## hexagonal Nb$_{2}$Co$_{12}$P$_{7}$ [P$\bar{6}$]
r2SCAN meta-GGA results
largest atomic moment: 1.26 μB
magnetisation: 0.49 T
size of the spin polarisation at Fermi level: 4 %
lead of parallel spins over the best other order: 26 meV per magnetic atom

## monoclinic LuSc$_{3}$Mn$_{4}$Si$_{4}$ [Pm]
r2SCAN meta-GGA results
largest atomic moment: 3.44 μB
magnetisation: 0.00 T
size of the spin polarisation at Fermi level: 0.00 %
lead of parallel spins over the best other order: -126 meV per magnetic atom

## triclinic Bi$_{4}$Cu$_{4}$W$_{7}$O$_{29}$(SeO$_{3}$) [P1]
HSE06 hybrid DFT results
remark: the magnetic order is undecided
largest atomic moment: 0.74 μB
magnetisation: 0.04 T
lead of parallel spins over the best other order: 0.0 meV per magnetic atom

## FeNbTe3 [P21/m]
r2SCAN+rVV10 results
largest atomic moment: 2.85 μB
magnetisation: 0.00 T
lead of parallel spins over the best other order: -82 meV per magnetic atom

## triclinic FeGa$_{8}$Si$_{7}$O$_{28}$ [P1]
PBE0 results
remark: the magnetic order is undecided
largest atomic moment: 3.04 μB
magnetisation: 0.09 T

## monoclinic Ca$_{2}$TaMoO$_{6}$ [P2$_{1}$/m]
r2SCAN+U+rVV10 results
largest atomic moment: 1.60 μB
magnetisation: 0.00 T
lead of parallel spins over the best other order: -54 meV per magnetic atom

## MnRh6Zn5 [Cmmm]
r2SCAN meta-GGA results
largest atomic moment: 3.62 μB
magnetisation: 0.00 T
size of the spin polarisation at Fermi level: 0.00 %
lead of parallel spins over the best other order: -51 meV per magnetic atom

## rhombohedral Ti$_{3}$Co$_{4}$Cu [R$\bar{3}$m]
r2SCAN meta-GGA results
largest atomic moment: 1.19 μB
magnetisation: 0.00 T
size of the spin polarisation at Fermi level: 0.00 %
lead of parallel spins over the best other order: -27 meV per magnetic atom

## monoclinic Sr$_{7}$Os$_{4}$O$_{19}$ [C2/m]
r2SCAN meta-GGA results
largest atomic moment: 0.91 μB
magnetisation: 0.00 T
size of the spin polarisation at Fermi level: 0.00 %

## tetragonal Ag$_{8}$Cu$_{8}$Hg$_{7}$MnGe$_{8}$S$_{32}$ [I$\bar{4}$]
r2SCANh results
remark: the magnetic order is undecided
largest atomic moment: 4.33 μB
magnetisation: 0.04 T

## orthorhombic Bi$_{3}$RuO$_{7}$ [C222$_{1}$]
r2SCAN meta-GGA results
largest atomic moment: 1.32 μB
magnetisation: 0.00 T
lead of parallel spins over the best other order: -164 meV per magnetic atom

## orthorhombic CaMg$_{28}$Cr$_{2}$VO$_{32}$ [Fmm2]
HSE06 hybrid DFT results
remark: the magnetic order is undecided
largest atomic moment: 3.10 μB
magnetisation: 0.10 T
lead of parallel spins over the best other order: -23 meV per magnetic atom

## rhombohedral YCr(BO$_{3}$)$_{2}$ [R$\bar{3}$]
r2SCAN meta-GGA results
remark: the magnetic order is undecided
largest atomic moment: 2.46 μB
magnetisation: 0.00 T
lead of parallel spins over the best other order: 0.0 meV per magnetic atom

## orthorhombic Cr$_{2}$V$_{3}$O$_{12}$ [Pbcn]
r2SCAN meta-GGA results
largest atomic moment: 1.29 μB
magnetisation: 0.14 T
size of the spin polarisation at Fermi level: 100 %
lead of parallel spins over the best other order: 6 meV per magnetic atom

## CrTiSe4 [P2/m]
r2SCAN meta-GGA results
largest atomic moment: 2.65 μB
magnetisation: 0.21 T
size of the spin polarisation at Fermi level: 51 %
lead of parallel spins over the best other order: 8 meV per magnetic atom

## tetragonal TiMnSb [P4/nmm]
r2SCAN meta-GGA results
largest atomic moment: 3.53 μB
magnetisation: 0.00 T
size of the spin polarisation at Fermi level: 0.00 %
lead of parallel spins over the best other order: -22 meV per magnetic atom